crystal, case, functional, remark, energy barrier measured from the isolated adsorbed reactants [eV]
reaction Ir(acac)(CO)2* + O* → Ir(acac)(CO)* + CO2* on Ir(111), acac: acetylacetonate, optB88-vdW//rev-vdW-DF2, "the same calculation in rev-vdW-DF2 missed its lab check; the saddle is only one stage's, and another may be higher; DFT didn't follow the whole path", 1.56
acac* + N₂H₄* → Hacac* + NH₂NH* on Ru(0001), "Hacac: acetylacetone (enol), acac: acetylacetonate", optB88-vdW//rev-vdW-DF2, "the same calculation in rev-vdW-DF2 missed its lab check; close to its periodic image, so may depend on the cell's size; a lower minimum lies just before the saddle", 0.14
reaction RhCp(CO)2* + H* → Rh(CO)2* + CpH* on Rh(111), -, RPBE//rev-vdW-DF2, "the path may rise further; only an estimate, as no saddle converged", 0.69
the reaction BH3* + F* → BH2* + HF* on Mo(110), -, optB88-vdW//rev-vdW-DF2, the same calculation in rev-vdW-DF2 missed its lab check, 1.84
surface reaction MoO₂(NH₂)Cl(ads) + H(ads) → MoO₂(NH₂)(ads) + HCl(ads) on Mo/N-terminated β-Mo₂N(001), -, RPBE//rev-vdW-DF2, "probably too high; only an estimate, as no saddle converged; the top lies below the separated reactants or products", 2.22
reaction Ni(Me-amd)* + H* → Ni* + HMe-amd* on Ni/Si-terminated NiSi(111), "HMe-amd: N,N'-dimethylacetamidine, Me-amd: N,N'-dimethylacetamidinate", rev-vdW-DF2, "this method missed its lab check; the saddle is only one stage's, and another may be higher; DFT didn't follow the whole path", 1.49
conversion of RhCl₃* + SiH₃* to RhCl₂* + SiH₃Cl* on the Si-terminated (011) slab of RhSi in the MnP structure (unit cell with b < a < c), -, r²SCAN+rVV10//rev-vdW-DF2, the same calculation in rev-vdW-DF2 missed its lab check; further bonds break past the saddle; the top lies below the separated reactants or products, 0.11
CH₃C(C)NCHC* + O* → CH₂C(C)NCHC* + OH* on Ni(111), -, optB88-vdW//rev-vdW-DF2, the same calculation in rev-vdW-DF2 missed its lab check, 1.26